DFT results

## monoclinic ordered Ag2Cd0.75Zn0.25SiTe2Se2 (C2)
r2SCAN+rVV10 results
ρ_calc: 5.71 g cm⁻³
E_compound − E_competing phases: 66 meV per atom
E_coh: 3.16 eV atom⁻¹

## kotulskite (PdTe) (P63/mmc), (10-10) surface
BEEF-vdW, on RPBE's structures results
H adsorption energy (BEEF-vdW): 0.32 eV
S adsorption energy (BEEF-vdW): 0.33 eV
ΔE_H* − ΔE_S* from BEEF-vdW: -0.01 eV

## HgCd2SeS2 (Cmc21)
r2SCAN+rVV10 results
volume: 26 Å3/atom

## hexagonal V2Ti2AlN3 (P6_3/mmc)
a calculation of the electrons' pair interaction (RPA screening on LDA's bands) results
screened Coulomb parameter N(E_F)⟨W⟩_FS: 0.36

## trigonal SnAlO3 (P-31m)
r2SCAN results
formation enthalpy: -2.4 eV atom⁻¹

## SrGa2As2 (R-3m)
r2SCAN+rVV10 results
bulk elastic modulus: 61 GPa

## orthorhombic Bi4O4Se3 (Amm2), arsenic atom occupying a selenium lattice site
r2SCAN, against HSE06's band edges results
donor CTL below the CB minimum: 0.80 eV
trap depth of the deepest defect level, relative to the nearest band edge: 0.43 eV
acceptor transition level relative to the valence band maximum: 0.43 eV
classical capture barrier height in the configuration coordinate diagram: 0.18 eV
acceptor-related emission peak energy: 0.56 eV

## orthorhombic SnAl2O5 (Cmcm)
evGW0 results
calculated energy band gap: 6.5 eV

## cubic AuCa3N (Pm-3m)
r2SCAN results
rigidity modulus: 32 GPa
Young's modulus: 82 GPa

## monoclinic Cu2Ba2S3 (C2/m), (20-1) surface
r2SCAN results
surface energy σ: 0.4 J m⁻²

## Cu2CdGeSe2S2 (C2)
HSE06 results
calculated energy band gap: 1.2 eV

## Ag2BeSiTe4 (I-4)
HSEsol results
calculated minimum direct energy gap: 1.88 eV
calculated electronic band gap E_g with SOC included: 1.51 eV
ρ_calc: 5.84 g cm⁻³
E_compound − E_competing phases: -13 meV per atom

## Ti2V2Ru (I4/mmm), (107) surface
r2SCAN results
surface energy σ: 2.5 J m⁻²

## langasite-type TaFe3Sr3Si2O14
HSE06 results
remark: the magnetic order is undecided
maximum local magnetic moment: 3.85 Bohr magnetons
μ_0M_s: 0.19 T
energy of the lowest non-ferromagnetic order relative to the ferromagnetic state: -18 meV per magnetic atom

## cubic In2AcSr (Fm-3m)
r2SCAN results
volume: 34 Å3/atom

## triclinic ordered Sr2Hg0.125Zn0.875P2 (P1)
HSEsol results
magnetization M: 0.0 μ_B/atom

## orthorhombic La2Ba2Se5 (Cmce), (100) surface
r2SCAN+rVV10 results
surface energy σ: 0.6 J m⁻²

## tetragonal Fe2HoGe2 (I4/mmm), (103) surface
RPBE results
E_ad of H using RPBE: 0.20 eV
OH adsorption energy using the revised PBE functional of Hammer, Hansen and Nørskov: -0.57 eV
relative adsorption energy E_ad(H) − E_ad(OH) at the RPBE level: 0.77 eV

## orthorhombic FeCa2O4 (Cmce)
r2SCAN+U results
ρ_calc: 3.98 g cm⁻³
E_compound − E_competing phases: 1 meV per atom
DOS(E_F): 0.09 per eV per atom

## orthorhombic Sc6ZnS4 (Cmcm)
r2SCAN results
volume: 19 Å3/atom

## orthorhombic CoFeB2 (Pmc2_1)
r2SCAN results
volume: 8 Å3/atom

## Sc3Sn (P63/mmc)
r2SCAN results
magnetization M: 0.6 μ_B/atom

## Cs16Hg7BeI8Br24 (Cm)
HSEsol results
formation enthalpy: -1.4 eV atom⁻¹

## tetragonal Nb4TaC4 (I4/m), sulfur interstitial
r2SCAN results
remark: with one C atom pushed out of its site
relaxation volume Ω_rel of an interstitial sulfur atom: 13.8 Å3

## tetragonal Cu15La16LiSb32 (I-42m)
r2SCAN+rVV10 results
volume: 25 Å3/atom

## monoclinic Hf5ScN6 (C2/m)
PBEsol results
ρ_calc: 12.47 g cm⁻³
E_compound − E_competing phases: 2 meV per atom
DOS(E_F): 0.28 per eV per atom

## Ba3Cu4Sb4 (Immm), (211) surface
r2SCAN results
surface energy σ: 0.5 J m⁻²

## rhombohedral Sn2Pb2P3 (R-3m)
r2SCAN+rVV10 results
formation enthalpy: 0.0 eV atom⁻¹

## cuspidine-type Ga2La4O9
PBEsol results
formation enthalpy: -3.0 eV atom⁻¹

## hexagonal NiCe2Ge3 (P6/mmm)
r2SCAN results
remark: the magnetic order is undecided
magnetization M: 0.3 μ_B/atom

## B1 zirconium carbide, (100) surface
the study of adsorption in HSE06 (starting from r2SCAN's structures) results
HSE06 adsorption energy of H: -0.75 eV
OH adsorption energy (HSE06): 0.29 eV
HSE06 adsorption energy difference E_ads(H) − E_ads(OH): -1.04 eV

## triclinic Bi16HfO40S7 (P1), (1-10) surface
r2SCAN results
remark: perhaps lowered by a distortion
surface energy σ: 0.5 J m⁻²